Computed values

formula & case & method & remark & infrared intensity per cell for polarization perpendicular to the surface [km/mol] \\
\hline
α-cristobalite SiO2(101) with 4.9 single silanols per nm² & band of the rock of CH3 bonded to C (the 2nd highest in wavenumber of 3 such; 2 modes per cell) at the reacting site after the step O-H* + Hf(NEtMe)4 → O-Hf(NEtMe)3* + HNEtMe, 1.6 nm² cell & r²SCAN+rVV10 & not checked against measurements; the product may have lower forms & 4.9 \\
Si(001)-(2×1) slab with the remaining surface sites passivated by hydrogen & band of the antisymmetric deformation of SiH3 bonded to Si (4 modes per cell) at the reacting site after the step Si2H6(g) → SiH3* + SiH3* (at the two atoms of one dimer (bare Si and bare Si)), supercell cross-section 2.4 nm² & rev-vdW-DF2 & not checked against measurements; the product may have lower forms & 4.9 \\